{"formula": "N at the coincidence interface of Rh(111) with TiN(001)", "case": "one solute atom per 1.00 nm², matched at 16:11 surface cells, rotated by 4.3°, TiN strained by 2.4% and -0.8%", "xc": "RPBE", "remark": "the same calculation in r2SCAN missed its lab check; an idealized interface, with no sites tried inside the TiN", "Rice-Wang change in work of separation per solute atom, solute on the Rh fracture surface (negative if embrittling) [eV]": -1.25}
{"formula": "P at the Ru/TiN coincidence phase boundary, (0001) plane of Ru against the Ti-terminated (111) plane of TiN", "case": "1.01 nm² of interface per solute atom, surface cell ratio 16:13, relative rotation 13.9°, residual TiN strain 0.3% / 0.3%", "xc": "DFT (r2SCAN)", "remark": "this method missed its lab check; an idealized interface, with no sites tried inside the TiN; the conductor would break within itself first", "Rice-Wang change in work of separation per solute atom, solute on the Ru fracture surface (negative if embrittling) [eV]": -1.25, "W_sep(segregated) − W_sep(clean), solute on the Ru free surface [J m-2]": -0.20}
{"formula": "(101)[010] symmetric tilt GB of θ-CuAl₂ with an interstitial H solute", "case": "A = 0.92 nm² per solute", "xc": "RPBE", "remark": "not checked against measurements; a lower structure of the clean boundary exists", "Rice-Wang change in work of separation per solute atom, solute left in its as-cleaved position (negative if embrittling) [eV]": -0.12}
{"formula": "Ru substituting for Ni at the Σ5 (310)[001] symmetric tilt grain boundary in NiAl with the CsCl structure", "case": "A = 0.78 nm² per solute", "xc": "RPBE", "remark": "not checked against measurements", "solute-induced change in the work of separation per solute atom in the Rice-Wang model, lowest-energy site on either fracture surface (negative = embrittling) [eV]": 0.11}
{"formula": "interstitial H at the coincidence interface of B20 CoSi(001) with bcc Ta(110)", "case": "area per solute 1.15 nm², surface cell ratio 6:15, relative rotation 1°, residual Ta strain 2.7% / -3.2%", "xc": "DFT (r2SCAN)", "remark": "this method missed its lab check; an idealized interface, with no sites tried inside the Ta; the host has moments that may be an artifact; the interface was relaxed in a higher electronic state; the conductor would break within itself first", "Rice-Wang change in work of separation per solute atom, solute on the Ta fracture surface (negative if embrittling) [eV]": -0.61, "W_sep(segregated) − W_sep(clean), solute on the Ta free surface [J m-2]": -0.08}
{"formula": "Mg at the Cu/SiO₂ coincidence phase boundary, (111) plane of Cu against the O-terminated (0001) plane of α-quartz SiO₂", "case": "0.66 nm² of interface per solute atom, surface cell ratio 4:1, relative rotation 0°, residual SiO₂ strain 2.8% / 2.8%", "xc": "DFT-PBEsol", "remark": "the same calculation in r2SCAN missed its lab check; an idealized interface, with no sites tried inside the SiO2; the conductor would break within itself first; the bare oxygen-rich face may have a lower form", "Rice-Wang change in work of separation per solute atom, solute on the Cu fracture surface (negative if embrittling) [eV]": 1.98}
{"formula": "W at the coincidence interface of Mo(110) with N-terminated TiN(111)", "case": "one solute atom per 0.98 nm², matched at 14:13 surface cells, rotated by 0.8°, TiN strained by 0.2% and -2.7%", "xc": "DFT (r2SCAN)", "remark": "this method missed its lab check; an idealized interface, with no sites tried inside the TiN; the fracture surfaces are metastable", "Rice-Wang change in work of separation per solute atom, solute on the Mo fracture surface (negative if embrittling) [eV]": 0.00, "W_sep(segregated) − W_sep(clean), solute on the Mo free surface [J m-2]": 0.00}
{"formula": "Mo-doped Σ11 (113)[1-10] symmetric tilt grain boundary in fcc Cu", "case": "A = 0.85 nm² per solute", "xc": "DFT (r2SCAN)", "remark": "only its sign was checked against measurements", "solute-induced change in the work of separation per solute atom in the Rice-Wang model, lowest-energy site on either fracture surface (negative = embrittling) [eV]": -0.02, "solute-induced change in work of separation, with the solute at its most stable site on either fracture surface [J m-2]": 0.00}
{"formula": "chlorine at the coincidence-lattice interface between Mo(110) and the Si-terminated (111) face of cubic 3C-SiC", "case": "0.84 nm² of interface per solute atom, surface cell ratio 6:5, relative rotation 19.5°, residual SiC strain 2.3% / 0.2%", "xc": "RPBE", "remark": "the same calculation in r2SCAN missed its lab check; an idealized interface, with no sites tried inside the SiC; includes a transfer of charge that parted faces wouldn't have", "Rice-Wang embrittlement energy per solute atom, signed negative for embrittlers and positive for cohesion enhancers, solute ending up on the SiC fracture surface [eV]": -4.13}
{"formula": "Mn solute at the hcp Ru Σ7 (0001) twist grain boundary", "case": "A = 1.33 nm² per solute", "xc": "DFT (r2SCAN)", "remark": "only its sign was checked against measurements", "solute-induced change in the work of separation per solute atom in the Rice-Wang model, lowest-energy site on either fracture surface (negative = embrittling) [eV]": -0.36, "solute-induced change in work of separation, with the solute at its most stable site on either fracture surface [J m-2]": -0.04}
{"formula": "F at the Σ3 (111)[1-10] symmetric tilt grain boundary in bcc W", "case": "one solute atom per 0.70 nm²", "xc": "DFT (r2SCAN)", "remark": "only its sign was checked against measurements", "Rice-Wang change in work of separation per solute atom, solute left in its as-cleaved position (negative if embrittling) [eV]": -3.43, "areal change in separation energy caused by the solute, with no solute rearrangement to other sites on the fracture surface [J m-2]": -0.79}
{"formula": "Al at the coincidence interface of Rh(111) with cubic (3C) SiC(111) terminated by Si", "case": "0.75 nm² of interface per solute atom, surface cell ratio 4:3, relative rotation 30°, residual SiC strain 0.7% / 0.7%", "xc": "DFT (r2SCAN)", "remark": "this method missed its lab check; an idealized interface, with no sites tried inside the SiC; the conductor would break within itself first", "Rice-Wang change in work of separation per solute atom, solute on the Rh fracture surface (negative if embrittling) [eV]": -0.22, "W_sep(segregated) − W_sep(clean), solute on the Rh free surface [J m-2]": -0.05}
{"formula": "Re at the bcc Mo Σ5 (210)[001] symmetric tilt GB", "case": "A = 0.89 nm² per solute", "xc": "RPBE", "remark": "only its sign in r2SCAN was checked against measurements", "solute-induced change in the work of separation per solute atom in the Rice-Wang model, lowest-energy site on either fracture surface (negative = embrittling) [eV]": 0.17}
{"formula": "C segregant at the Ti-terminated Cu(111)/TiN(111) coincidence interface", "case": "0.66 nm² of interface per solute atom, surface cell ratio 4:3, relative rotation 30°, residual TiN strain -2.4% / -2.4%", "xc": "DFT-PBEsol", "remark": "the same calculation in r2SCAN missed its lab check; an idealized interface, with no sites tried inside the TiN; the conductor would break within itself first", "Rice-Wang embrittlement energy per solute atom, signed negative for embrittlers and positive for cohesion enhancers, solute ending up on the TiN fracture surface [eV]": -0.16}
{"formula": "interstitial H at the coincidence interface of NiAl(110) with Ru(0001)", "case": "one solute atom per 0.93 nm², matched at 8:15 surface cells, rotated by 30°, Ru strained by -0.2% and -2.2%", "xc": "RPBE", "remark": "the same calculation in r2SCAN missed its lab check; an idealized interface, with no sites tried inside the Ru; the conductor would break within itself first", "Rice-Wang embrittlement energy per solute atom, signed negative for embrittlers and positive for cohesion enhancers, solute ending up on the NiAl fracture surface [eV]": -0.45}
{"formula": "interstitial N at the Σ7 (321)[-111] symmetric tilt grain boundary in CsCl-type RuAl", "case": "one solute atom per 1.00 nm²", "xc": "RPBE", "remark": "not checked against measurements", "solute-induced change in the work of separation per solute atom in the Rice-Wang model, lowest-energy site on either fracture surface (negative = embrittling) [eV]": -0.95}
{"formula": "Sb substituting for Si at the B20 CoSi(001)/Ti-terminated TiN(111) coincidence interface", "case": "1.15 nm² of interface per solute atom, surface cell ratio 6:15, relative rotation 0°, residual TiN strain 1.5% / -2.4%", "xc": "DFT-PBEsol", "remark": "the same calculation in r2SCAN missed its lab check; an idealized interface, with no sites tried inside the TiN; the interface was relaxed in a higher electronic state; the conductor would break within itself first", "Rice-Wang embrittlement energy per solute atom, signed negative for embrittlers and positive for cohesion enhancers, solute ending up on the CoSi fracture surface [eV]": -1.44}
{"formula": "Ti at the Σ5 (210)[001] symmetric tilt grain boundary in fcc Ir", "case": "one solute atom per 0.83 nm²", "xc": "DFT-PBEsol", "remark": "only its sign in r2SCAN was checked against measurements; the fracture surfaces are metastable", "solute-induced change in the work of separation per solute atom in the Rice-Wang model, lowest-energy site on either fracture surface (negative = embrittling) [eV]": -0.16}
{"formula": "interstitial O at the coincidence interface of Si-terminated CoSi2(111) with Si-terminated 3C-SiC(111)", "case": "one solute atom per 1.10 nm², matched at 9:13 surface cells, rotated by 13.9°, SiC strained by 1.5% and 1.5%", "xc": "DFT-PBEsol", "remark": "the same calculation in r2SCAN missed its lab check; an idealized interface, with no sites tried inside the SiC; includes a transfer of charge that parted faces wouldn't have", "Rice-Wang embrittlement energy per solute atom, signed negative for embrittlers and positive for cohesion enhancers, solute ending up on the SiC fracture surface [eV]": -1.36}
{"formula": "interstitial F at the coincidence interface of Si-terminated CoSi2(111) with β-Si3N4(0001)", "case": "0.49 nm² of interface per solute atom, surface cell ratio 4:1, relative rotation 0°, residual Si₃N₄ strain -1.2% / -1.2%", "xc": "RPBE", "remark": "the same calculation in r2SCAN missed its lab check; an idealized interface, with no sites tried inside the Si3N4; the fracture surfaces are metastable; includes a transfer of charge that parted faces wouldn't have", "Rice-Wang embrittlement energy per solute atom, signed negative for embrittlers and positive for cohesion enhancers, solute ending up on the Si₃N₄ fracture surface [eV]": -2.19}
{"formula": "Co at the coincidence interface of Rh(111) with β-Si3N4(0001)", "case": "one solute atom per 1.56 nm², matched at 25:3 surface cells, rotated by 30°, Si3N4 strained by 2% and 2%", "xc": "DFT-PBEsol", "remark": "the same calculation in r2SCAN missed its lab check; an idealized interface, with no sites tried inside the Si3N4; includes a transfer of charge that parted faces wouldn't have", "Rice-Wang embrittlement energy per solute atom, signed negative for embrittlers and positive for cohesion enhancers, solute ending up on the Si₃N₄ fracture surface [eV]": 0.85}
{"formula": "S on the Al site at the coincidence interface between RuAl(110) and Ti-terminated TiN(111)", "case": "1.64 nm² of interface per solute atom, surface cell ratio 13:21, relative rotation 11.3°, residual TiN strain 1.7% / -1.2%", "xc": "DFT (r2SCAN)", "remark": "this method missed its lab check; an idealized interface, with no sites tried inside the TiN; the conductor would break within itself first", "Rice-Wang embrittlement energy per solute atom, signed negative for embrittlers and positive for cohesion enhancers, solute ending up on the RuAl fracture surface [eV]": -0.22, "W_sep(segregated) − W_sep(clean) per unit area, solute on the RuAl fracture surface [J m-2]": -0.02}
{"formula": "interstitial O at the coincidence interface of B20 CoSi(001) with Ti(0001)", "case": "area per solute 1.15 nm², surface cell ratio 6:15, relative rotation 0°, residual Ti strain 3.4% / -0.5%", "xc": "DFT-PBEsol", "remark": "the same calculation in r2SCAN missed its lab check; an idealized interface, with no sites tried inside the Ti; the partner has distorted; the interface was relaxed in a higher electronic state; the conductor would break within itself first", "Rice-Wang embrittlement energy per solute atom, signed negative for embrittlers and positive for cohesion enhancers, solute ending up on the CoSi fracture surface [eV]": 1.95}
{"formula": "interfacial Cr in the Cu(111)/Si₃N₄(0001) coincidence interface (beta polymorph of Si₃N₄)", "case": "0.50 nm² of interface per solute atom, surface cell ratio 9:1, relative rotation 0°, residual Si₃N₄ strain -0.3% / -0.3%", "xc": "DFT-PBEsol", "remark": "the same calculation in r2SCAN missed its lab check; an idealized interface, with no sites tried inside the Si3N4; the conductor would break within itself first; the fracture surfaces are metastable", "Rice-Wang change in work of separation per solute atom, solute on the Cu fracture surface (negative if embrittling) [eV]": 0.66}
{"formula": "Al substituting for Ti at the coincidence interface of C54 TiSi2(001) with two sheets of graphene", "case": "one solute atom per 0.59 nm², matched at 1:4 surface cells, rotated by 0.1°, graphene strained by -2.8% and -3.4%, with a the shortest axis and c the longest", "xc": "r²SCAN+rVV10", "remark": "the same calculation in r2SCAN missed its lab check; an idealized interface, with no sites tried inside the graphene", "Rice-Wang embrittlement energy per solute atom, signed negative for embrittlers and positive for cohesion enhancers, solute ending up on the TiSi₂ fracture surface [eV]": -0.69, "W_sep(segregated) − W_sep(clean) per unit area, solute on the TiSi₂ fracture surface [J m-2]": -0.19}
{"formula": "Cu(111)/bcc Ta(110) CSL heterointerface containing Pt", "case": "area per solute 0.78 nm², surface cell ratio 14:10, relative rotation 10.2°, residual Ta strain 3.1% / -2.7%", "xc": "DFT-PBEsol", "remark": "the same calculation in r2SCAN missed its lab check; an idealized interface, with no sites tried inside the Ta; the conductor would break within itself first", "Rice-Wang change in work of separation per solute atom, solute on the Cu fracture surface (negative if embrittling) [eV]": 0.60}
{"formula": "Co at the coincidence interface of Cu(111) with Ta-terminated rock-salt TaN(111)", "case": "one solute atom per 0.72 nm², matched at 13:9 surface cells, rotated by 13.9°, TaN strained by -2.3% and -2.3%", "xc": "DFT-PBEsol", "remark": "the same calculation in r2SCAN missed its lab check; an idealized interface, with no sites tried inside the TaN; the partner has distorted; the conductor would break within itself first", "Rice-Wang change in work of separation per solute atom, solute on the Cu fracture surface (negative if embrittling) [eV]": 0.44}
{"formula": "O interstitial at the (011) twin boundary in MnP-type NiSi", "case": "A = 0.66 nm² per solute", "xc": "DFT-PBEsol", "remark": "not checked against measurements", "Rice-Wang change in work of separation per solute atom, solute left in its as-cleaved position (negative if embrittling) [eV]": -2.47}
{"formula": "C at the coincidence interface of Mo(110) with N-terminated WC-type TaN(0001)", "case": "one solute atom per 1.05 nm², matched at 15:14 surface cells, rotated by 0.4°, TaN strained by 1.4% and -0.7%", "xc": "DFT (r2SCAN)", "remark": "this method missed its lab check; an idealized interface, with no sites tried inside the TaN; the fracture surfaces are metastable", "Rice-Wang embrittlement energy per solute atom, signed negative for embrittlers and positive for cohesion enhancers, solute ending up on the TaN fracture surface [eV]": 1.68, "W_sep(segregated) − W_sep(clean) per unit area, solute on the TaN fracture surface [J m-2]": 0.26}
{"formula": "Mn at the coincidence interface of Rh(111) with Ta-terminated WC-type TaN(0001)", "case": "one solute atom per 1.00 nm², matched at 16:13 surface cells, rotated by 13.9°, TaN strained by 1.5% and 1.5%", "xc": "RPBE", "remark": "the same calculation in r2SCAN missed its lab check; an idealized interface, with no sites tried inside the TaN; the conductor would break within itself first", "Rice-Wang change in work of separation per solute atom, solute on the Rh fracture surface (negative if embrittling) [eV]": -0.09}
{"formula": "interstitial O at the coincidence interface of tetragonal MoSi2(110) with β-Si3N4(0001)", "case": "one solute atom per 0.53 nm², matched at 3:1 surface cells, rotated by 29.9°, Si3N4 strained by 3.1% and 2.8%", "xc": "DFT-PBEsol", "remark": "the same calculation in r2SCAN missed its lab check; an idealized interface, with no sites tried inside the Si3N4; the fracture surfaces are metastable; includes a transfer of charge that parted faces wouldn't have", "Rice-Wang embrittlement energy per solute atom, signed negative for embrittlers and positive for cohesion enhancers, solute ending up on the Si₃N₄ fracture surface [eV]": 2.01}
{"formula": "substitutional Si on the Rh site at the Σ3 (112)[1-10] symmetric tilt grain boundary of CsCl-type RhAl", "case": "A = 0.87 nm² per solute", "xc": "DFT (r2SCAN)", "remark": "not checked against measurements", "solute-induced change in the work of separation per solute atom in the Rice-Wang model, lowest-energy site on either fracture surface (negative = embrittling) [eV]": -2.39, "solute-induced change in work of separation, with the solute at its most stable site on either fracture surface [J m-2]": -0.44, "fracture-surface segregation energy, lowest over the sites of both surfaces, relative to substitutional solute in bulk RhAl (negative = attractive) [eV]": -3.71}